## CaMg2CdO4 (Cmmm)
LDA results
remark: doubtful: it includes the strain energy of another functional's geometry
E_mix (ref. CaMg3O4 and CaCd3O4, both Cmmm): 85.27 meV/atom